LDA gives Lu2Fe3NiB4C2 in No. 21 a magnetic moment per atom of 0.30 μ_B/atom.
PET-OMat-S (machine-learned potential) gives CuPd3 in Pm-3m an atomic volume of 14.5 Å3/atom.
rev-vdW-DF2 predicts that an Ag2CuSn(010) slab in No. 11 (6.9 Å thick) (remark: doubtful: it includes the strain energy of another functional's geometry) has a γ_surf of 0.74 J/m².
LDA gives Al substituting for Si (site 3 of 6) in Si6CGe5 in Cm (1 in 18) an average DOS within approximately ±0.4 eV of the Fermi level of 0.117 states/eV per atom.
GGA-PBEsol gives an ordered ZnSe0.2Te0.8(100) slab in No. 44 (8.5 Å thick) a mean nearest-neighbour distance of 2.513 Å, a separation of the film's two opposite outermost atomic planes of 6.887 Å and a minimum atomic pair distance r_min of 2.386 Å.
rVV10 predicts that a freestanding sheet of GeSb2Se4 in No. 160 (1 monolayer) has an energy of cleavage of 0.48 J/m².
PET-OMAD-S (machine-learned potential) predicts that a neutral Si-on-C antisite in Si2CGe in P3m1 (36-atom cell, from the pure elements) has a formation energy of -0.39 eV.
MACE-MPA-0 (machine-learned potential) predicts that CoCu2 in Fm-3m has an atomic volume of 14.6 Å3/atom.
GGA-PBEsol predicts that Ni3Sn2Sb2 in No. 12 has an atomic volume of 17.8 Å3/atom.
GGA-PBE gives a TiTaRu2(100) slab in No. 51 (4.4 Å thick) a mean nearest-neighbour distance of 2.549 Å, a separation of the film's two opposite outermost atomic planes of 2.163 Å and a minimum atomic pair distance r_min of 2.536 Å.
GGA-PBEsol predicts that the point defect H(i)^{×} in WTiIr2O8 in No. 71 (24 atoms per supercell, pure elements as reference) has a formation energy of 0.03 eV.
GGA-PBEsol predicts that the point defect Vac(N)^{×} (site 1 of 2) in Hf4N3 in No. 139 (35-atom supercell, Hf-rich conditions) has a formation energy of -0.31 eV.
PBEsol0 predicts that In3Ga3Sb2As4 in No. 8 (remark: doubtful: the step to a band edge, which was taken from another method's bands, may not hold here) has a theoretical Eg (direct) of 0.686 eV.
AM05 predicts that the point defect Se(S)^{×} in a sheet of HfSSe (36 atoms per supercell, pure elements as reference) (remark: doubtful: it includes the strain energy of another functional's geometry) has a formation energy of 0.34 eV.
GGA-PBEsol gives a MgAg3(100) slab in No. 139 (4.1 Å thick) an E_vac − EF of 4.19 eV.
r²SCAN gives a TiNbRuAl2(110) slab in No. 107 (8.7 Å thick) a γ_surf of 1.94 J/m².
GGA-PBE gives a CoCu(11-20) slab in No. 187 (3.7 Å thick) an E_vac − EF of 4.18 eV.
AM05 gives Mg2Cu3Si in No. 194 a theoretical Eg of 0.00 eV.
r²SCAN gives the point defect O(N) in TaMoN in No. 129 (substitution level 1/8) an energy of substitution of -0.85 eV.
r²SCAN gives a La4Y2O9(100) slab in No. 12 (13.5 Å thick) (remark: doubtful: it includes the strain energy of another functional's geometry) a γ_surf of 1.49 J/m².
r²SCAN predicts that the point defect Vac(Nb)^{×} in WC-type NbN (supercell size: 36 atoms) has an average DOS within approximately ±0.4 eV of the Fermi level of 0.178 states/eV per atom.
GGA-PBE gives a Cu2AlN2I(100) slab in No. 119 (7.6 Å thick) a theoretical Eg of 0.00 eV.
GGA-PBEsol gives SnSi2Ge3 in No. 156 (remark: doubtful) an average DOS within approximately ±0.2 eV of the Fermi level of 0.052 states/eV per atom.
PBE+D3(BJ) gives a sheet of BiSbI6 in P312 (1 layer) an ionization potential of 6.20 eV.